[Boltzmann equation in the hybrid HSE06, with Cd's mass set to 300] cubic cadmium sulfide (space group #216), temperature: 300, mass of: Cd, mass: 300.0: direction-averaged lattice thermal conductivity κ_lat at 300 K from the HSE06 phonon BTE with one element's atomic mass altered = 10.80 W m-1 K-1, κL along the highest-κL direction with one element's mass modified (BTE, HSE06, 300 K) = 10.80 W m-1 K-1, lattice thermal conductivity along the least conductive direction at 300 K (BTE, HSE06, atomic mass of one element changed) = 10.80 W m-1 K-1, κph along the most conductive direction divided by κph along the least conductive at 300 K (Peierls–Boltzmann equation, HSE06, one element's mass artificially changed) = 1.00, isotopically pure κ_lat at 300 K (orientational average, phonon BTE, HSE06, mass substitution on one element) = 11.39 W m-1 K-1, mean relative phonon linewidth at 300 K (BTE, HSE06, one element's mass changed) = 1.30 %
[DFT-r2SCAN] Gd1 Ru1 Sb2 (space group #129): density = 8.90 g/cm^3, E_hull (compound itself excluded from the hull) = 71 meV/atom, cohesive energy per atom = 4.55 eV/atom, density of states at the Fermi level = 0.35 per eV per atom